Computed values

InAlSn4As2 (P-6m2) was studied in SevenNet-0 (machine-learned potential), where its ΔE_f equals 0.02 eV per atom.
Within DFT-LDA, Bi2SbTe3 (P3m1) is found to have a ΔE_f of -0.14 eV per atom.
LaMg2Ge2 (P-3m1) was studied in LAK (remark: doubtful: it includes the strain energy of another functional's geometry), where its ΔE_f equals -0.44 eV per atom.
Within GGA-PBEsol, LaNbO4 (P-4m2) is found to have a ΔE_f of -2.90 eV per atom.
ScInSi2O7 (C2) was studied in GGA-PBE (remark: doubtful: it includes the strain energy of another functional's geometry), where its ΔE_f equals -2.62 eV per atom.
Within GGA-PBE, HfSi5C5Sn (P3m1) (remark: doubtful: it includes the strain energy of another functional's geometry) is found to have a ΔE_f of -0.04 eV per atom.
Within DFT-LDA, Mn5Se8 (C2/m) (remark: doubtful: it includes the strain energy of another functional's geometry) is found to have a ΔE_f of -0.34 eV per atom.
Zr2CN (P4/mmm) was studied in GGA-PBEsol, where its ΔE_f equals -1.50 eV per atom.
Within GGA-PBEsol, ordered Sc0.5Ga0.5N (Fd-3m) is found to have a ΔE_f of -1.07 eV per atom.
Pt4Ge3 (C2/m) was studied in LAK (remark: doubtful: it includes the strain energy of another functional's geometry), where its ΔE_f equals -0.21 eV per atom.
Within GGA-PBE, NaCuClI (P4/mmm) is found to have a ΔE_f of -0.86 eV per atom.
Ti2Si3C5 (R3m) was studied in DFT-LDA (remark: doubtful: it includes the strain energy of another functional's geometry), where its ΔE_f equals -0.11 eV per atom.